Formula, Symmetry, System, Method, Remark, Result
ZnO, -, "pair made of a vacancy on the Zn sublattice and N replacing O, charge +1, spin 1, about C1 symmetry, nucleus: Zn with 3 O at 1.92 to 1.94 Å and 1 N at 2.16 Å, 2.16 Å from the atom with the most spin", PBEsol on HSE06 geometries, -, eQV_zz/h (⁶⁷Zn) 30.5 MHz; site spin magnetisation (Voronoi-cell integration) 0.066 electrons
monoclinic InGaZnO4, No. 10, "pair made of a vacancy on the Ga sublattice and Al replacing Ga, Ga and Zn ordered in rows, charge -2, spin 1/2, about Cs symmetry, nucleus: Zn with 5 O at 1.99 to 2.08 Å, 2.08 Å from the atom with the most spin, mean of 2 alike", PBEsol on HSE06 geometries, "the sign means little, as η is near 1", eQV_zz/h (⁶⁷Zn) -17.6 MHz